Calculated properties

formula	theory	signed vertical distance of In above the clean slab's top atoms [angstrom]	off-center displacement of In [angstrom]	In–Rh NN distance [angstrom]	net Bader charge of In [e]	maximum host-atom displacement [angstrom]
In substituting for one Rh atom at a depth of 2.2 Å in Rh(111)	rev-vdW-DF2	-2.11	0.05	2.72	0.78	0.10